zincite (zinc oxide), hydrogen in an interstitial position adjacent to indium incorporated on the zinc sublattice by hybrid DFT (HSE06) (remark: shallow levels aren't counted) => upper limit of the stable charge-state range 2 e, q_min (most negative stable charge) 0 e
alpha-Al2O3 (space group R-3c), C on Al's site next to Hf on Al's site by hybrid DFT (HSE06) (remark: shallow levels aren't counted) => upper limit of the stable charge-state range 2 e
baddeleyite-type hafnium oxide, fluorine in an interstitial position adjacent to silicon incorporated on the hafnium sublattice by hybrid DFT (HSE06) (remark: Si_Hf–F_i(+2) can rearrange into a lower defect; Si_Hf–F_i can rearrange into a lower defect; the host may rearrange around Si_Hf–F_i(+2); shallow levels aren't counted) => upper limit of the stable charge-state range 2 e
wurtzite GaN (space group P63mc), Li on Ga's site next to P on N's site by hybrid DFT (HSE06) (remark: Li_Ga–P_N(+4) can rearrange into a lower defect; Li_Ga–P_N(+4) has rearranged away from the named sites; Li_Ga–P_N can rearrange into a lower defect; shallow levels aren't counted) => upper limit of the stable charge-state range 4 e